Computed values

When cubic Zn5Be16Pd3 [P-43m, no. 215] is calculated with r²SCAN, the net magnetic moment is 0.00 μB/atom.
When cubic ZnPt6IrSi4 [P-43m, no. 215] is calculated with OFR2, the net magnetic moment is 0.00 μB/atom.
We ran HSE on 9R-silicon carbide and found that its theoretical least direct gap is 4.44 eV. When SiC (cubic, F-43m) is measured, the smallest direct gap is 6.0 eV (300 K).
When tetragonal Ge9Se16F4 [I-4, no. 82] is calculated with r²SCAN+rVV10, the volume is 25.0 Å³/atom.
We ran r²SCAN on triclinic Mo4BiBa5O8F21 [P1, no. 1] and found that its theoretical least direct gap is 3.60 eV.
When hexagonal Sc4As3Se [P-6m2, no. 187] is calculated with GGA-PBEsol, the formation energy is -1.50 eV/atom.
When the (001) surface of tetragonal Cu3Se2 [P-421m, no. 113] is calculated with r²SCAN, the surface energy is 0.41 J/m2.
We ran r²SCAN+U+rVV10 on the (100) surface of orthorhombic CuMgO3H3 [P212121, no. 19] and found that its surface energy is 0.56 J/m2.
We ran HSE on tetragonal Li6TeS2 [I4/mmm, no. 139] and found that its theoretical least direct gap is 3.45 eV, its theoretical band gap with spin-orbit coupling is 3.03 eV, its density is 2.46 g/cm³ and its energy above competing phases is 38 meV/atom.
When orthorhombic GaPdLa2 [Pmma, no. 51] is calculated with r²SCAN, the density is 7.04 g/cm³, the cohesive energy is 4.43 eV/atom and the states at Fermi level is 0.707 per eV per atom.
We ran r²SCAN on cubic Co2MnV [Fm-3m, no. 225] and found that its root-mean-square Fermi velocity is 3.19 10⁵ m/s, its plasma frequency along a is 3.84 eV, its plasma frequency along b is 3.84 eV and its plasma frequency along c is 3.84 eV.
When monoclinic Ga4Sc2O9 [C2/m, no. 12] is calculated with r²SCAN, the net magnetic moment is 0.00 μB/atom.
We ran r²SCAN+rVV10 with independent particles and HSE06's gap on trigonal VMg3S4 [P-3m1, no. 164] (gap: HSE06, wavelength: 589, thickness: 500) and found that its spread of the onset of absorption between polarisations is 0.34 eV, its absorption coefficient at 589 nm is 0.00 per μm, its limiting solar efficiency of a film 500 nm thick is 6.4 %, its electronic permittivity by independent particles is 5.27 and its Abbe number is 14.4.
We ran GGA-PBEsol on MgPtGe [P-62m] and found that its theoretical band gap is 0.00 eV.
We ran r²SCAN on the (110) surface of tetragonal CdBa2N2 [I4/mmm, no. 139] and found that its ionization energy is 2.72 eV.
When Rb replacing Sr in rhombohedral Sr3Po2Br2 [R-3m, no. 166] is calculated with the study of a defect (r²SCAN+rVV10, along one configuration coordinate), the room-temperature width of the acceptor's emission band is 0.37 eV and the defect's Huang-Rhys factor is 28.2.